Formula	System	Theory	Remark	Result
vitreous Al2SiO5	reaction Al-O + H2 → Al-H + H-O of one molecule with one Al-O bond, at the top of the reaction barrier for one typical 1.76 Å bond, first shell of the attacked Al: 4 O, of the leaving O: 3 Al at 114° and 128° to the bond	r2SCAN+rVV10	a learned potential made the glass; the attacked bond doesn't fully break; a higher saddle may lie on the way	Bader charge of the attacked Al 2.48 e; Bader charge of the leaving O -1.55 e; Bader charge of the molecule's attacking H -0.68 e; Bader charge of the transferred H 0.61 e
amorphous LaAlO3	reaction Al-O + CH3OH → Al-OCH3 + H-O of one molecule with one Al-O bond, at one 1.72 Å bond picked for a low transition state, with the attacked Al bonded to 4 O, and the leaving O to 1 Al and 2 La at angles of 103° and 143° to the bond, with the molecule beside it, before it reacts	r2SCAN+rVV10	a learned potential made the glass; other bonds change too	Bader charge of the attacked Al 2.46 e; Bader charge of the leaving O -1.49 e; Bader charge of the molecule's O -1.25 e; Bader charge of the transferred H 0.66 e
amorphous HfAl2O5	reaction Al-O + H2 → Al-H + H-O of one molecule with one Al-O bond, at one 1.8 Å bond picked for a low transition state, with the attacked Al bonded to 4 O, and the leaving O to 3 Al at angles of 120° and 131° to the bond, before the molecule comes	r2SCAN+rVV10	a learned potential made the glass	Bader charge of the attacked Al 2.50 e; Bader charge of the leaving O -1.67 e